Task: estimate the r2SCAN result for Ti3Pd4Zn4 [Immm].
Answer: bulk modulus 150 GPa

Task: estimate the r2SCAN+U result for strontium metavanadate [C2/c, No. 15].
Answer: bulk modulus 30 GPa

Task: estimate the r2SCAN+rVV10 result for CuPtSbS3 [P212121].
Answer: bulk modulus 72 GPa

Q: What does r2SCAN+rVV10 give for LaNi₂GeSb [P4/nmm, No. 129]?
A: The bulk modulus is 118 GPa.

Q: What does r2SCAN+rVV10 give for the scandium cobalt germanide Sc₄Co₇Ge₆ [Im3̄m, No. 229]?
A: The bulk modulus is 149 GPa.

Q: What does LDA give for Ba₂CuGa intermetallic [R3m, No. 160]?
A: The bulk modulus is 15 GPa.

Q: What does r2SCAN give for Ta₃NbW intermetallic [I4mm, No. 107]?
A: The bulk modulus is 214 GPa.

Q: What does r2SCAN+rVV10 give for ScInSe2 [R-3m]?
A: The bulk modulus is 48 GPa.